First-principles data

| Formula | Symmetry | Case | measured | Method | Remark | Result |
|---|---|---|---|---|---|---|
| Nb | - | at a pressure of 2 GPa | - | BLYP | - | DOS within ~0.2 eV of EF 1.630 states/eV per atom; Fermi-surface average of vF 5.282 10⁵ m/s |
| FeCo3PtNi3 | Pmm2, #25 | - | - | DFT-PBEsol | - | DOS within ~0.2 eV of EF 1.022 states/eV per atom; spin polarization around the Fermi energy -67.01 %; maximum atom-resolved spin moment 2.511 μ_B |
| TiPtSe4 | P2/m, #10 | - | - | DFT-PBE | doubtful | DOS within ~0.2 eV of EF 0.277 states/eV per atom |
| PbSb | P6/mmm, #191 | cell parameters taken from SnSb | - | DFT-r2SCAN | - | DOS within ~0.2 eV of EF 0.497 states/eV per atom; Fermi-surface average of vF 14.17 10⁵ m/s |
| ZrWGa6 | C2/m, #12 | (010) in-plane biaxial strain of -2% | - | vdW-DF-cx | - | DOS within ~0.2 eV of EF 0.410 states/eV per atom |
| Ni3Ag3Bi2 | Pm, #6 | cell parameters taken from Ni3Ag3Sn2 | - | revPBE | - | DOS within ~0.2 eV of EF 0.464 states/eV per atom |
| LaNbCoAu | Amm2, #38 | cell parameters taken from LaZrCoAu | - | AM05 | - | DOS within ~0.2 eV of EF 1.195 states/eV per atom; Fermi-surface average of vF 2.396 10⁵ m/s |
| Sr2TiVTe6 | P-3m1, #164 | - | - | RPBE | - | DOS within ~0.2 eV of EF 0.805 states/eV per atom; spin polarization around the Fermi energy 39.82 %; maximum atom-resolved spin moment 1.273 μ_B |
| Pd | - | - | shear modulus 43 GPa (polycrystal, 298 K, coarse-grained, ultrasonic), Young's modulus 124 GPa (fcc), C11 227 GPa (single crystal), C12 176 GPa (fcc, 298 K) | DFT-PBE | - | DOS within ~0.2 eV of EF 2.230 states/eV per atom; Fermi-surface average of vF 2.753 10⁵ m/s; VRH shear modulus G 43.19 GPa; E_VRH 119.3 GPa; stiffness matrix element C11 200.1 GPa; stiffness matrix element C12 151.7 GPa |
| WTiSe2Te2 | P-6m2, #187 | - | - | DFT (LDA) | - | DOS within ~0.2 eV of EF 0.469 states/eV per atom |
| Cu2ZnGeTe4 | I-42m | +2.4% biaxial strain in the (001) plane | - | WC | doubtful | DOS within ~0.2 eV of EF 0.089 states/eV per atom |
| DyZnPO | R-3m | - | - | DFT-r2SCAN | - | DOS within ~0.2 eV of EF 1.265 states/eV per atom; spin polarization around the Fermi energy -95.61 %; maximum atom-resolved spin moment 4.738 μ_B |
| TiS2 | P-3m1, #164 | [1-100] axis strained by +2.4%, remaining dimensions unchanged | - | AM05 | doubtful | DOS within ~0.2 eV of EF 0.174 states/eV per atom |
| FeCoPdMn | Pmmm, #47 | - | - | DFT-PBEsol | - | DOS within ~0.2 eV of EF 0.868 states/eV per atom; Fermi-surface average of vF 2.947 10⁵ m/s; spin polarization around the Fermi energy -58.09 %; maximum atom-resolved spin moment 3.462 μ_B |
| Sn | P63/mmc, #194 | - | - | DFT-PBE | doubtful | DOS within ~0.2 eV of EF 0.058 states/eV per atom |
| VWS3Te | P3m1 | on the lattice of TaWS3Te | - | DFT-r2SCAN | - | DOS within ~0.2 eV of EF 0.174 states/eV per atom; spin polarization around the Fermi energy 37.17 %; maximum atom-resolved spin moment 1.211 μ_B |
| TmHg | Pm-3m, #221 | - | - | DFT-PBE | doubtful: the average over energy may be far from the value at the Fermi level itself, and can even change the other way | DOS within ~0.2 eV of EF 4.092 states/eV per atom; Fermi-surface average of vF 0.999 10⁵ m/s; spin polarization around the Fermi energy -86.47 % |
| Hf4TiN5 | I4/mmm | - | - | DFT-PBE | - | DOS within ~0.2 eV of EF 0.349 states/eV per atom |
| Ag3In4Sb | Pm | - | - | DFT-PBE | - | DOS within ~0.2 eV of EF 0.350 states/eV per atom |
| SrCePdO4 | I4mm, #107 | - | - | rVV10 | doubtful | DOS within ~0.2 eV of EF 0.763 states/eV per atom |
| RbTl2Bi | Fm-3m, #225 | (001) in-plane biaxial strain of -0.8% | - | DFT (LDA) | - | DOS within ~0.2 eV of EF 0.221 states/eV per atom; Fermi-surface average of vF 7.123 10⁵ m/s; E_strained − E_unstrained 0.276 meV/atom; mean in-plane stress (negative in compression) -0.192 GPa |
| Mn2AlAs3 | P-6m2 | at 9 GPa | - | DFT (LDA) | - | DOS within ~0.2 eV of EF 0.698 states/eV per atom |
| Ni3Ag3Sn2 | Pm | +1.6% uniaxial strain along [100] | - | DFT-PBEsol | - | DOS within ~0.2 eV of EF 0.478 states/eV per atom; E_strained − E_unstrained 0.841 meV/atom; uniaxial stress σ (positive in tension) 1.181 GPa |
| TiC | P63/mmc, #194 | - | - | r²SCAN+rVV10 | - | DOS within ~0.2 eV of EF 0.106 states/eV per atom |